Computed values

At the r2SCAN level, an In atom (bonded to 5 O at 2.04 to 2.43 Å) in InGaZnO4 (amorphous, quench rate = 3 K/ps) (defect-free, quenched sample 2) (remark: such values missed their lab check, which had only other elements; a learned potential made the glass) shows a C_Q(¹¹⁵In) of 226 MHz and a ηQ of 0.89.